First-principles data

HSE12 predicts that Pd5Zn2Cu in I4/mmm, no. 139 (on the lattice of Pd5Au2Cu) has a calculated bandgap energy of 0.00 eV.

HSE06 gives Mg2CdZnTe4 in Pmm2, no. 25 (+2.25% shear strain between [010] and [100]) a calculated bandgap energy of 2.35 eV.

r2SCAN0+SOC gives In3AlSbP3 in Pmm2 a calculated bandgap energy of 2.07 eV.

PBEsol predicts that HfAuCu4 in F-43m, no. 216 (at 2 GPa) has a calculated bandgap energy of 0.00 eV.

mTASK gives Ca4AsSeSCl in I-4m2, no. 119 a calculated bandgap energy of 2.93 eV.

rVV10 predicts that CsVOBr3Cl in P1, no. 1 has a calculated bandgap energy of 0.87 eV.

HISS predicts that NbCuB in P-62m, no. 189 has a calculated bandgap energy of 0.00 eV.

TPSS predicts that Mg3BN3 in P4/mmm (+1.5% biaxial strain in the (001) plane) (remark: doubtful: the gap is so narrow that the bands may be crossed or inverted) has a calculated bandgap energy of 0.06 eV.